InBiO$_4$ (Cmmm, #65) by DFT (PBEsol) (remark: without LO-TO splitting) → highest Γ-point phonon frequency 653 cm⁻¹
Ba$_2$SnTe$_3$ (P$\bar{3}$m1, #164) by DFT (PBEsol) (remark: without LO-TO splitting) → highest Γ-point phonon frequency 126 cm⁻¹
MgTi$_4$Rh$_5$ (P4/mmm, #123) by PET-OMat-S (machine-learned potential) (remark: without LO-TO splitting) → highest Γ-point phonon frequency 319 cm⁻¹
FeNi$_2$ (I4$_1$/amd, #141) by MACE-MPA-0 (machine-learned potential) (remark: without LO-TO splitting) → highest Γ-point phonon frequency 255 cm⁻¹
Zr$_3$Mn$_3$Ge$_2$Si (P$\bar{6}$2m, #189) by DFT (r2SCAN) (remark: doubtful; without LO-TO splitting) → highest Γ-point phonon frequency 384 cm⁻¹
Cu2FeAlO4 (P-3m1) by DFT (PBEsol) (remark: doubtful; without LO-TO splitting) → highest Γ-point phonon frequency 775 cm⁻¹
Co$_2$NiAgAl$_4$ (Cmmm, #65) by DFT (PBEsol) (remark: without LO-TO splitting) → highest Γ-point phonon frequency 380 cm⁻¹
RuCo$_2$Ni$_2$Al$_5$ (P4mm, #99) by DFT (PBEsol) (remark: without LO-TO splitting) → highest Γ-point phonon frequency 407 cm⁻¹
V$_2$FeGa (Ama2, #40) by DFT (PBEsol) (remark: without LO-TO splitting) → highest Γ-point phonon frequency 318 cm⁻¹
Y$_2$RuCo (Fm$\bar{3}$m, #225) by DFT (r2SCAN) (remark: without LO-TO splitting) → highest Γ-point phonon frequency 189 cm⁻¹
Ca$_2$Mg$_2$Cu (R$\bar{3}$m, #166) by SevenNet-0 (machine-learned potential) (remark: without LO-TO splitting) → highest Γ-point phonon frequency 221 cm⁻¹
Zr$_2$TiSi$_2$ (P4/mbm, #127) by DFT (PBEsol) (remark: without LO-TO splitting) → highest Γ-point phonon frequency 429 cm⁻¹
Ti$_3$Co$_2$Cu (P4/mmm, #123) by EAM (force field) (remark: without LO-TO splitting) → highest Γ-point phonon frequency 270 cm⁻¹
YHOSe (P2$_1$/m, #11) by DFT (PBEsol) (remark: without LO-TO splitting) → highest Γ-point phonon frequency 3451 cm⁻¹
TaPd$_8$ (I4/mmm, #139) by PET-MAD-S 1.6 (machine-learned potential) (remark: without LO-TO splitting) → highest Γ-point phonon frequency 203 cm⁻¹
HfRhAl (Pnma, #62) by PET-OMAD-S (machine-learned potential) (remark: without LO-TO splitting) → highest Γ-point phonon frequency 336 cm⁻¹
RhCu3Ga3 (P63/m) by DFT (PBEsol) (remark: without LO-TO splitting) → highest Γ-point phonon frequency 257 cm⁻¹
Sc$_2$HfB$_6$ (P6/mmm, #191) by MACE-MPA-0 (machine-learned potential) (remark: without LO-TO splitting) → highest Γ-point phonon frequency 744 cm⁻¹
BaAg$_2$Bi$_2$ (P4/nmm, #129) by SevenNet-0 (machine-learned potential) (remark: without LO-TO splitting) → highest Γ-point phonon frequency 127 cm⁻¹
Sc2AuAl3 (P63/mmc) by PET-OMAD-S (machine-learned potential) (remark: without LO-TO splitting) → highest Γ-point phonon frequency 442 cm⁻¹
KRuO3 (R-3m) by DFT (PBEsol) (remark: without LO-TO splitting) → highest Γ-point phonon frequency 675 cm⁻¹
FeNi$_6$ (I4/mmm, #139) by MACE-MPA-0 (machine-learned potential) (remark: without LO-TO splitting) → highest Γ-point phonon frequency 267 cm⁻¹
SrHfB2C2 (P-3m1) by DFT (PBEsol) (remark: without LO-TO splitting) → highest Γ-point phonon frequency 870 cm⁻¹
W$_3$S$_4$Te$_2$ (Cm, #8) by SevenNet-0+D3(BJ) (machine-learned potential) (remark: without LO-TO splitting) → highest Γ-point phonon frequency 401 cm⁻¹
ZrSnS4 (Pmc21) by PET-OMAD-S+D3(BJ) (machine-learned potential) (remark: without LO-TO splitting) → highest Γ-point phonon frequency 357 cm⁻¹
SrO3 (Aea2) by DFT (PBEsol) (remark: without LO-TO splitting) → highest Γ-point phonon frequency 916 cm⁻¹
SrAu$_4$CuGa$_2$ (R$\bar{3}$m, #166) by PET-OMat-S (machine-learned potential) (remark: without LO-TO splitting) → highest Γ-point phonon frequency 175 cm⁻¹
Y$_3$Pd$_3$Ag$_2$ (P6$_3$/mcm, #193) by DFT (r2SCAN) (remark: without LO-TO splitting) → highest Γ-point phonon frequency 168 cm⁻¹
CoRhAs$_2$ (P2$_1$/m, #11) by PET-OMat-S (machine-learned potential) (remark: without LO-TO splitting) → highest Γ-point phonon frequency 274 cm⁻¹
CoPtCu (I4mm, #107) by EAM (force field) (remark: without LO-TO splitting) → highest Γ-point phonon frequency 260 cm⁻¹
Pd$_3$AsSe (C2/m, #12) by PET-OMAD-S (machine-learned potential) (remark: without LO-TO splitting) → highest Γ-point phonon frequency 271 cm⁻¹
LaPdGe$_2$ (Cmcm, #63) by DFT (PBEsol) (remark: without LO-TO splitting) → highest Γ-point phonon frequency 243 cm⁻¹